Calculated properties

At the TASK level, ZrNbMoO₆(AsO₄) [P4₂] shows a calculated Eg,dir^TASK − Eg,fund^TASK of 0.03 eV.